DFT results

PdCoAs (P4/nmm, No. 129)
functional: PBEsol
elastic constant C$_{33}$: 333.5 GPa
elastic constant C$_{44}$: 40.11 GPa
Poisson's ratio (Voigt–Reuss–Hill average): 0.369
longitudinal sound speed in the polycrystalline material: 5.134 km/s
speed of sound (shear waves, polycrystal): 2.339 km/s
Debye temperature Θ$_D$ from the average sound velocity: 330.4 K

SnNbHfS$_6$ (R3, No. 146)
functional: rVV10
elastic constant C$_{33}$: 38.92 GPa
elastic constant C$_{44}$: 10.02 GPa
Poisson's ratio (Voigt–Reuss–Hill average): 0.250